DFT results

Q: What does DFT (r2SCAN) give for interstitial H next to interstitial H in monoclinic HfO2 (P21/c) (net spin 1 μB at charge -1 and 0 μB at charge -2, in a metastable form at charge -2) (remark: one charge is never the lowest (negative U); the pair isn't bound at some charges; the host also self-traps holes; such energies were too low in their lab check)?
A: The photon energy of vertical emission on hole capture at charge -2, if radiative is 0.84 eV.